r2SCAN+rVV10 run on CsBeVO₄ (F4̄3m) finished: bulk modulus = 99 GPa
r²SCAN run on HfMn₆Ga₂Ge₄ (P6/mmm) finished: largest atomic moment = 2.45 μB, magnetisation = 0.82 T, size of the spin polarisation at Fermi level = 30 %, lead of parallel spins over the best other order = 25.3 meV per magnetic atom